We ran r²SCAN+rVV10 on EtSH adsorbed on bare anatase TiO2(001) (coverage 0.78 per nm², intact) (remark: the real surface's reconstruction is left out; the surface is metastable, as it has a lower form; at best metastable, as a reacted form is lower in r2SCAN+rVV10; a bond of the surface opens) and found that its shortest adsorbate–surface S–Ti distance is 2.58 Å and its largest change in S-C bond length on adsorption is 0.013 Å.